{"compound": "TiNbAl6", "space_group": "C2/m", "method": "PBEsol", "density of states within about 0.4 eV of the Fermi energy [states/eV per atom]": 0.318}
{"compound": "Sr2TiNbO6", "space_group": "P4/mmm", "method": "PBE", "density of states within about 0.4 eV of the Fermi energy [states/eV per atom]": 0.217}
{"compound": "Ru5Pt", "space_group": "P-6m2", "system": "+1.5% biaxial strain in the (0001) plane", "method": "PBE", "density of states within about 0.4 eV of the Fermi energy [states/eV per atom]": 0.980}
{"compound": "ordered RuGe0.5Si0.5", "space_group": "P4/mmm", "system": "point defect Al_Ge, substitution level 1/8", "method": "r²SCAN", "density of states within about 0.4 eV of the Fermi energy [states/eV per atom]": 0.162}
{"compound": "C14 HfAl2", "space_group": "P63/mmc", "system": "neutral B interstitial, 36-atom cell", "method": "r²SCAN", "density of states within about 0.4 eV of the Fermi energy [states/eV per atom]": 0.325}
{"compound": "delta-TiH2", "space_group": "Fm-3m", "system": "V substituting for Ti, 1 in 8", "method": "r²SCAN", "remark": "doubtful: the average over energy may be far from the value at the Fermi level itself, and can even change the other way", "density of states within about 0.4 eV of the Fermi energy [states/eV per atom]": 0.475}
{"compound": "palladium diselenide (PdSe2)", "space_group": "Pa-3", "method": "r²SCAN", "density of states within about 0.4 eV of the Fermi energy [states/eV per atom]": 0.548}
{"compound": "WReO6", "space_group": "P4/mmm", "system": "neutral point defect Vac_Re, supercell size: 32 atoms", "method": "PBEsol", "remark": "doubtful", "density of states within about 0.4 eV of the Fermi energy [states/eV per atom]": 0.435}